| Crystal | Space group | System | Functional | Remark | Result |
|---|---|---|---|---|---|
| Mn2FeNi | #25 | - | DFT (PBEsol) | - | volume 10 Å^3/atom |
| V5Pt | #65 | - | DFT (r2SCAN) | without LO-TO splitting | highest-frequency Γ mode without LO–TO splitting 299 cm⁻¹ |
| FeCuC5N6O | #107 | under biaxial strain of +1.2% in the (001) plane | r2SCAN+rVV10 | - | volume 20 Å^3/atom |
| GaAl3As3Bi | #25 | - | DFT (PBEsol) | - | formation energy -0.2 eV atom⁻¹ |
| MAX-phase Ti2AlN | - | +1.12% [0001]/[11-20] shear strain | DFT (r2SCAN) | - | mean nearest-neighbor separation 2.255 Å; shortest N–neighbor distance in the first coordination shell 2.071 Å; longest N–neighbour distance in the first coordination sphere 2.082 Å |
| YAgS2 | #10 | - | DFT (LDA) | - | volume 22 Å^3/atom |
| HfZnAl2 | #123 | - | DFT (PBEsol) | - | bulk resistivity × MFP, basal plane 14.68 10⁻¹⁶ Ω m²; ρλ along the c-axis 13.11 10⁻¹⁶ Ω m² |
| normal spinel Mg2SnO4 | - | - | hybrid DFT (HSE06) | - | computed band-gap energy 3.8 eV |
| Ca4Co | #221 | - | HISS | - | DOS near EF (about ±0.2 eV) 0.605 states/eV per atom; isotropic shear modulus μ (Hill approximation) 15.85 GPa; Hill Young's modulus EH 39.65 GPa; elastic tensor component C11 49.76 GPa; elastic tensor component C12 14.98 GPa; elastic tensor component C44 14.89 GPa |
| ZnHg3Te4 | #160 | - | hybrid DFT (HSE06) | - | computed minimum direct energy gap 0.286 eV |
| YSi2 | #191 | - | TPSS | - | DOS near EF (about ±0.2 eV) 0.570 states/eV per atom; mean Fermi velocity ⟨vF⟩ 7.170 10⁵ m/s |
| Ta2W2S7Se | #156 | - | r2SCAN+rVV10 | - | volumetric mass density 7.507 g/cm³; mean nearest-neighbor separation 2.452 Å; unit-cell parameter a 3.318 Å; lattice constant c 23.96 Å; mean W-site bond distance (CN = 6) 2.430 Å |